Formula & Case & Method & Pt-N distance (new bond in the first product) [Å] & Pt-N Mayer bond order (new bond in the first product) & Hirshfeld charge on the Pt in the first product [e] & H-O distance (new bond in the second product) [Å] & H-O Mayer bond order (new bond in the second product) \\
\hline
gas-phase protolysis Pt(acac)2 + N2H4 → Pt(NH2NH)(acac) + Hacac & Hacac: acetylacetone (enol), acac: acetylacetonate & ωB97X-D3(BJ) & 2.00 & 1.54 & 0.24 & 1.01 & 0.86 \\